First-principles data

TaNbSeSTe2 (space group P3m1), at 2 GPa
functional: r²SCAN+D3(BJ)
density of states within about 0.4 eV of the Fermi energy: 0.699 states/eV per atom

HfTaFe4 (space group P6_3mc), (0001) biaxial strain, ε = +0.75%
functional: DFT-PBE
density of states within about 0.4 eV of the Fermi energy: 1.098 states/eV per atom
spin polarization P close to the Fermi level: -10.53 %
largest single-site spin moment (m_max): 1.698 μ_B
E_strained − E_unstrained: 1.124 meV atom⁻¹
average in-plane stress (tensile positive): 2.113 GPa

MgMnOTe (space group Pm)
functional: DFT-PBEsol
density of states within about 0.4 eV of the Fermi energy: 0.352 states/eV per atom
spin polarization P close to the Fermi level: 4.17 %
largest single-site spin moment (m_max): 4.318 μ_B

TiMoSSe3 (space group P3m1), -3% biaxial strain in the (0001) plane, other dimensions held
functional: PBE+D3(BJ)
density of states within about 0.4 eV of the Fermi energy: 0.332 states/eV per atom
E_strained − E_unstrained: 24.14 meV atom⁻¹
average in-plane stress (tensile positive): -6.511 GPa